Computed values

A Ga atom (bonded to 5 O at 1.89 to 2.06 Å) in InGaZnO4 (amorphous, quench rate = 270 K/ps) (non-defective cell, melt-quench realization 2) was studied in DFT (r2SCAN) (remark: such values missed their lab check; a learned potential made the glass), where its quadrupole coupling C_Q of ⁷¹Ga equals -20.8 MHz and its field-gradient asymmetry η equals 0.46.